Formula  System  Theory  Remark  Result
reaction of V(O)(OH)2(OV(O)(OH)2) with H3PO4 in water to give V(O)(OH)2(OP(O)(OH)2) and V(O)(OH)3  in pure water, 1 M undissociated molecules, continuum solvation only  LC-ωPBE-D3(BJ)/SMD//B3LYP-D4  checked against only a few measurements  Gibbs energy of reaction at 25 °C 2.9 kJ/mol
formation of H2O and Si(OH)2(SiH3)2 from H2O2 and SiH(OH)(SiH3)2 in aqueous solution  in pure water, 1 M undissociated molecules, continuum solvation only  LC-ωPBE-D3(BJ)/SMD//B3LYP-D4  checked against only a few measurements  Gibbs energy of reaction at 25 °C -431.2 kJ/mol
formation of SiF(OH)2(SiH3) and H2 from HF and SiH(OH)2(SiH3) in aqueous solution  in pure water, 1 M undissociated molecules, continuum solvation only  ωB97M-V/SMD//B3LYP-D4  checked against only a few measurements; the continuum hydrates HF too weakly  Gibbs energy of reaction at 25 °C -126.9 kJ/mol; electronic energy of reaction -123.4 kJ/mol
the aqueous reaction HF + [Si(OH)3(SiH2BH3)]⁻ → SiF(OH)3 + [SiH3(BH3)]⁻  undissociated molecules at 1 mol/L in pure water, no explicit solvent  DLPNO-CCSD(T)/CBS//B3LYP-D4 plus ωB97M-V/SMD solvation  ωB97M-V favors borates' fluorination far too much, to judge by measurements; the continuum hydrates HF too weakly; continuum solvation is poor at so high a charge  Gibbs energy of reaction at 25 °C -157.0 kJ/mol
formation of SiF4 and SiH3(CH2SiH3) from HF and SiF3(CH(SiH3)2) in an aqueous medium  in pure water, 1 M undissociated molecules, continuum solvation only  DLPNO-CCSD(T)/CBS//B3LYP-D4 plus ωB97M-V/SMD solvation  checked against only a few measurements; the continuum hydrates HF too weakly  Gibbs energy of reaction at 25 °C -99.7 kJ/mol
aqueous reaction HOOCCOOH + Ga(OH)2(NHGa(OH)2(H2O))(H2O) → Ga(OH)2(OC(O)(C(O)(OH)))(H2O) + Ga(OH)2(NH2)(H2O)  in pure water, 1 M undissociated molecules, continuum solvation only  PBE0-D3(BJ)/SMD//B3LYP-D4  checked against only a few measurements  Gibbs energy of reaction at 25 °C -33.6 kJ/mol
formation of GaCl(OH)2(H2O) and Sn(OH)4 from HCl and Sn(OH)3(OGa(OH)2(H2O)) in an aqueous medium  in pure water, 1 M undissociated molecules, continuum solvation only  ωB97M-V/SMD//B3LYP-D4  checked against only a few measurements  Gibbs energy of reaction at 25 °C -66.6 kJ/mol; electronic energy of reaction -49.9 kJ/mol
the aqueous reaction HF + H14OSi9 (SMILES O[Si]12[SiH2][SiH]3[SiH2][SiH]([SiH2][SiH]1[SiH2]3)[SiH2]2) → H15FOSi9 (SMILES O[Si]1(F)[SiH2][SiH]2[SiH2][SiH]([SiH3])[SiH2][SiH]1[SiH2]2)  undissociated molecules at 1 mol/L in pure water, no explicit solvent  PBE0-D3(BJ)/SMD//B3LYP-D4  checked against only a few measurements; the continuum hydrates HF too weakly  Gibbs energy of reaction at 25 °C -81.9 kJ/mol
formation of H2O and Ge(SiH3)2(OSiH3)2 from H2O2 and Ge(SiH3)3(OSiH3) in aqueous solution  in pure water, 1 M undissociated molecules, continuum solvation only  LC-ωPBE-D3(BJ)/SMD//B3LYP-D4  checked against only a few measurements  Gibbs energy of reaction at 25 °C -431.2 kJ/mol
formation of HCl and SiF(OSiH3)3 from HF and SiCl(OSiH3)3 in aqueous solution  in pure water, 1 M undissociated molecules, continuum solvation only  LC-ωPBE-D3(BJ)/SMD//B3LYP-D4  checked against only a few measurements; the continuum hydrates HF too weakly  Gibbs energy of reaction at 25 °C -37.8 kJ/mol
the aqueous reaction CH3C(O)OOH + GeHF2(SiH3) → CH3COOH + GeF2(OH)(SiH3)  undissociated molecules at 1 mol/L in pure water, no explicit solvent  r2SCAN-D4/SMD//B3LYP-D4  checked against only a few measurements  Gibbs energy of reaction at 25 °C -374.9 kJ/mol
formation of NH3 and GaCl3(H2O) from HCl and GaCl2(NH2)(H2O) in aqueous solution  in pure water, 1 M undissociated molecules, continuum solvation only  ωB97M-V/C-PCM//B3LYP-D4  checked against only a few measurements  Gibbs energy of reaction at 25 °C -2.3 kJ/mol
formation of H2O and GeH3(OGeH3) from H2O2 and GeH3(GeH3) in aqueous solution  in pure water, 1 M undissociated molecules, continuum solvation only  PBE0-D3(BJ)/SMD//B3LYP-D4  checked against only a few measurements  Gibbs energy of reaction at 25 °C -330.4 kJ/mol
conversion of Si(CH3)3(NHSi(NH2)3) and HF into Si(CH3)3(NH2) and SiF(NH2)3 in water  in pure water, 1 M undissociated molecules, continuum solvation only  ωB97M-V/C-PCM//B3LYP-D4  checked against only a few measurements  Gibbs energy of reaction at 25 °C -90.5 kJ/mol
the aqueous reaction H2O + Si(OH)3(OAl(OH)2(H2O)) → Si(OH)4 + Al(OH)3(H2O)  undissociated molecules at 1 mol/L in pure water, no explicit solvent  LC-ωPBE-D3(BJ)/SMD//B3LYP-D4  checked against only a few measurements  Gibbs energy of reaction at 25 °C 17.9 kJ/mol
reaction HCl + In(OH)2(OInF(OH)(H2O))(H2O) → InFCl(OH)(H2O) + In(OH)3(H2O) in water  in pure water, 1 M undissociated molecules, continuum solvation only  r2SCAN-D4/SMD//B3LYP-D4  checked against only a few measurements  Gibbs energy of reaction at 25 °C -43.6 kJ/mol
formation of HCl and Si(OH)3(OSiH3) from HOCl and Si(OH)3(SiH3) in aqueous solution  in pure water, 1 M undissociated molecules, continuum solvation only  r2SCAN-D4/SMD//B3LYP-D4  checked against only a few measurements  Gibbs energy of reaction at 25 °C -454.8 kJ/mol
formation of CH3COOH and SiH(SiH3)2(OSiH2OH) from CH3C(O)OOH and SiH(SiH3)2(SiH2OH) in aqueous solution  in pure water, 1 M undissociated molecules, continuum solvation only  r2SCAN-D4/SMD//B3LYP-D4  checked against only a few measurements  Gibbs energy of reaction at 25 °C -492.4 kJ/mol
formation of Si(OH)3(OOH) and Si(OH)4 from H2O2 and Si(OH)3(OSi(OH)3) in an aqueous medium  in pure water, 1 M undissociated molecules, continuum solvation only  ωB97M-V/C-PCM//B3LYP-D4  checked against only a few measurements  Gibbs energy of reaction at 25 °C 23.8 kJ/mol
formation of H2 and SiHCl(SiH3)2 from HCl and SiH2(SiH3)2 in aqueous solution  in pure water, 1 M undissociated molecules, continuum solvation only  ωB97M-V/SMD//B3LYP-D4  checked against only a few measurements  Gibbs energy of reaction at 25 °C -57.9 kJ/mol; electronic energy of reaction -59.4 kJ/mol
formation of H2O and SiH(SiH3)2(OSiH2OH) from H2O2 and SiH(SiH3)2(SiH2OH) in aqueous solution  in pure water, 1 M undissociated molecules, continuum solvation only  ωB97M-V/SMD//B3LYP-D4  checked against only a few measurements  Gibbs energy of reaction at 25 °C -511.2 kJ/mol; electronic energy of reaction -528.2 kJ/mol
formation of SiF(OH)3 and AsH3 from HF and Si(OH)3(AsH2) in aqueous solution  in pure water, 1 M undissociated molecules, continuum solvation only  LC-ωPBE-D3(BJ)/SMD//B3LYP-D4  checked against only a few measurements; the continuum hydrates HF too weakly  Gibbs energy of reaction at 25 °C -117.4 kJ/mol
solution-phase reaction SiH(NH2)2(NHSiH3) + H3PO4 → SiH3(NH2) + P(O)(OH)2(OSiH(NH2)2) with water as the solvent  in pure water, 1 M undissociated molecules, continuum solvation only  ωB97M-V/SMD//B3LYP-D4  checked against only a few measurements  Gibbs energy of reaction at 25 °C -59.0 kJ/mol; electronic energy of reaction -69.5 kJ/mol
reaction of Si(OH)3(OB(OH)2) with H3PO4 in water to give Si(OH)3(OP(O)(OH)2) and B(OH)3  in pure water, 1 M undissociated molecules, continuum solvation only  DLPNO-CCSD(T)/CBS//B3LYP-D4 plus ωB97M-V/SMD solvation  checked against only a few measurements  Gibbs energy of reaction at 25 °C -3.8 kJ/mol